Computed values

## In3NPAs (Imm2)
GGA-PBEsol results
formation energy: 0.00 eV per atom

## Zn2STe (R3m)
GGA-PBEsol results
elastic constant C33: 115.5 GPa
elastic constant C44: 23.20 GPa
Poisson's ratio (Hill average): 0.303
longitudinal speed of sound in a polycrystal: 4.325 km/s
transverse speed of sound in a polycrystal: 2.300 km/s
elastic Debye temperature: 267.3 K

## NbTaS2Se2, nanosheet, uniaxial ε = +2% along the shortest lattice translation
r²SCAN results
density of states within about 0.2 eV of the Fermi level: 0.484 states/eV per atom

## Mn-Fe-Ni compound MnFeNi2 (Pmm2)
MACE-MPA-0 (machine-learned potential) results
remark: without LO-TO splitting
highest zone-center phonon: 264 cm⁻¹

## indium gallium arsenide (InGa5As6) (Pmm2)
GGA-PBEsol results
longest distance from As to its first shell of neighbours: 2.615 Å

## arsenic tritelluride (C2/m), [100] axis strained uniaxially by +0.8%
PBE+D3(BJ) results
remark: doubtful: the gap is so narrow that the bands may be inverted
electron effective mass: 0.16 electron masses
experimental value: unstrained As2Te3 (C2/m): electron mass = 0.36 m_e (300 K)

## ReMo2S5Se, nanosheet, in-plane strain: +1.6%, biaxial
GGA-PBE results
mean distance to the nearest neighbour: 2.421 Å
height between the outermost atoms: 3.211 Å
shortest distance from Se to its first shell of neighbours: 2.557 Å
longest distance from Se to its first shell of neighbours: 2.559 Å

## AlI3O9 (P63)
GGA-PBE results
volume: 14.8 Å³ per atom

## cesium silver scandium fluoride (Cs2AgScF6) (Fm-3m)
MACE-MPA-0 (machine-learned potential) results
remark: without LO-TO splitting
highest zone-center phonon: 469 cm⁻¹

## InGa2AlP4 (R3m)
PBE0+D3(BJ) results
calculated smallest direct gap: 2.458 eV

## KInH2O2 (C2)
GGA-PBEsol results
formation energy: -1.10 eV per atom

## NaLi2CuTiSe4 (P-42m)
GGA-PBE results
electron effective mass: 1.21 electron masses

## niobium molybdenum silicide (Nb3MoSi8) (P2/m), cell parameters taken from W3MoSi8
GGA-PBE results
density of states within about 0.4 eV of the Fermi level: 0.289 states/eV per atom

## barium iridium manganese oxide (Ba3IrMn2O9) (R3m)
GGA-PBEsol results
remark: doubtful
density of states within about 0.4 eV of the Fermi level: 0.304 states/eV per atom
spin polarisation near the Fermi level: -43.58 %

## In2SeS (P-6m2)
PBE+D3(BJ) results
calculated band gap: 0.45 eV

## W2S3Se, nanosheet, uniaxially strained in-plane by +0.5%, normal to a shortest lattice vector
GFN1-xTB (tight binding) results
energy relative to the unstrained cell: 0.260 meV/atom
uniaxial stress, positive in tension: 0.549 N/m